{"compound": "low-density non-crystalline InGaZnO₄ (mass density 4.75 g/cm³)", "system": "O atom (neighbours Ga at 1.80 Å (which has 3 O), Zn at 1.89 Å (4 O), Zn at 1.96 Å (4 O); 2.88 Å from the defect) at an O vacancy holding one H (charge 0; as H on metal; the missing O was bonded to 1 Ga and 3 Zn; nearest metals Ga at 1.6 Å, Zn at 1.8 Å, Zn at 2.2 Å, Zn at 3.7 Å and Zn at 3.8 Å)", "method": "r²SCAN", "remark": "a learned potential made the glass; this form is never the stable one in HSE06", "integrated s spin density within the atom's PAW sphere [electrons]": 0.007, "p-projected spin density integrated over the atomic PAW sphere [electrons]": 0.080}